loss of OAc from Mg(OAc)2 to give Mg(OAc) in the gas phase by CCSD(T)//ωB97X-D3(BJ) (remark: not checked against measurements) → bond cleavage energy at 0 K 5.69 eV
gas-phase dissociation La(iPr-fmd)3 → La(iPr-fmd)2 + iPr-fmd, iPr-fmd: N,N'-diisopropylformamidinato by PBE0-D3(BJ)//ωB97X-D3(BJ) (remark: not checked against measurements) → bond cleavage energy at 0 K 4.84 eV
gas-phase dissociation PtCl2(cod) → PtCl2 + cod, cod: 1,5-cyclooctadiene by r2SCAN-D4//ωB97X-D3(BJ) (remark: not checked against measurements) → bond cleavage energy at 0 K 3.38 eV
gas-phase dissociation YCl2(NEt2) → YCl(NEt2) + Cl by ωB97M-V//ωB97X-D3(BJ) (remark: not checked against measurements) → bond cleavage energy at 0 K 5.46 eV
gas-phase dissociation Sn(OEt)4 → Sn(OEt)3 + OEt by PBE0-D3(BJ)//ωB97X-D3(BJ) (remark: not checked against measurements; a structure keeps a stray imaginary mode) → bond cleavage energy at 0 K 2.94 eV
the gas-phase dissociation SbCl3(py) → SbCl3 + pyridine, py: pyridine by r2SCAN-D4//ωB97X-D3(BJ) (remark: not checked against measurements) → bond cleavage energy at 0 K 0.53 eV
the gas-phase dissociation VCl3(NCO) → VCl2(NCO) + Cl by CCSD(T)//ωB97X-D3(BJ) (remark: not checked against measurements; some of this molecule's thresholds have a large triples correction) → bond cleavage energy at 0 K 3.28 eV
gas-phase dissociation Mg(SiMe3)2 → Mg(SiMe3) + SiMe3 by r2SCAN-D4//ωB97X-D3(BJ) (remark: not checked against measurements) → bond cleavage energy at 0 K 2.05 eV
the gas-phase dissociation GaMe3(py) → GaMe2(py) + CH3, py: pyridine by ωB97M-V//ωB97X-D3(BJ) (remark: not checked against measurements) → bond cleavage energy at 0 K 3.09 eV
gas-phase dissociation Te(NH2)(OtBu) → Te(OtBu) + NH2 by ωB97M-V//ωB97X-D3(BJ) (remark: not checked against measurements) → bond cleavage energy at 0 K 2.39 eV
gas-phase dissociation SiCl3(iPr-amd) → SiCl2(iPr-amd) + Cl, iPr-amd: N,N'-diisopropylacetamidinato by PBE0-D3(BJ)//ωB97X-D3(BJ) (remark: not checked against measurements) → bond cleavage energy at 0 K 4.41 eV
gas-phase dissociation Sb(SiMe3)Cl2 → Sb(SiMe3)Cl + Cl by r2SCAN-D4//ωB97X-D3(BJ) (remark: not checked against measurements) → bond cleavage energy at 0 K 3.36 eV
gas-phase loss of THF from Pt(CO)2(thf), thf: tetrahydrofuran by PBE0-D3(BJ)//ωB97X-D3(BJ) (remark: not checked against measurements) → bond cleavage energy at 0 K 0.31 eV
splitting of a free ZrCl4(AsH3) molecule into neutral ZrCl3(AsH3) and Cl fragments by CCSD(T)//ωB97X-D3(BJ) (remark: not checked against measurements) → bond cleavage energy at 0 K 4.75 eV
gas-phase dissociation SeMe(OSiMe3) → Se(OSiMe3) + CH3 by PBE0-D3(BJ)//ωB97X-D3(BJ) (remark: not checked against measurements) → bond cleavage energy at 0 K 2.54 eV
gas-phase dissociation Mg(NHMe)(NEtMe) → Mg(NEtMe) + NHMe by r2SCAN-D4//ωB97X-D3(BJ) (remark: not checked against measurements) → bond cleavage energy at 0 K 2.90 eV